DFT results

Q: What does r²SCAN give for AgCuAlF6 (P-31c)?
A: The calculated direct band gap is 0.90 eV.

Q: What does r2SCAN+rVV10 give for triclinic Cs2SnTe3 (No. 2)?
A: The calculated direct band gap is 1.41 eV and the calculated band gap in the presence of spin-orbit coupling is 1.21 eV.